We ran r2SCAN+rVV10 on InSbSe (space group Cm) and found that its rms displacement along one axis at 0 K (In) is 0.044 Å, its rms displacement along one axis at 0 K (Sb) is 0.041 Å and its rms displacement along one axis at 0 K (Se) is 0.048 Å.
When trigonal Cd3Te2S (space group P3m1) is calculated with r2SCAN+rVV10, the rms displacement along one axis at 0 K (Cd) is 0.049 Å, the rms displacement along one axis at 0 K (Te) is 0.043 Å and the rms displacement along one axis at 0 K (S) is 0.055 Å.
When CuAu2PS4 (space group P1) is calculated with r²SCAN, the rms displacement along one axis at 0 K (Cu) is 0.057 Å, the rms displacement along one axis at 0 K (Au) is 0.041 Å, the rms displacement along one axis at 0 K (P) is 0.047 Å and the rms displacement along one axis at 0 K (S) is 0.053 Å.
We ran r2SCAN+U on monoclinic TiYSi2O7 (space group C2) and found that its rms displacement along one axis at 0 K (Y) is 0.036 Å, its rms displacement along one axis at 0 K (Ti) is 0.039 Å, its rms displacement along one axis at 0 K (Si) is 0.040 Å and its rms displacement along one axis at 0 K (O) is 0.056 Å.